{"formula": "SnV4O12", "sg": "#15", "xc": "r2SCAN meta-GGA", "formation enthalpy [eV per atom]": -2.33}
{"formula": "Hf3In5", "sg": "#65", "xc": "r2SCAN meta-GGA", "formation enthalpy [eV per atom]": -0.20}
{"formula": "Hf2Ni2Pd", "sg": "#127", "xc": "r2SCAN meta-GGA", "formation enthalpy [eV per atom]": -0.59}
{"formula": "BaNb5O8", "sg": "P4/m", "xc": "r2SCAN meta-GGA", "formation enthalpy [eV per atom]": -2.72}